Simulation summary

Formula; Symmetry; Method; Remark; Excess enthalpy over a mechanical mixture of I4/mmm TiZrBi and I4/mmm TiZrSb [meV atom⁻¹]
Ti4Zr4Bi3Sb; Amm2; HSEsol; doubtful: the cell and its end members may not have kept one structure; 2.039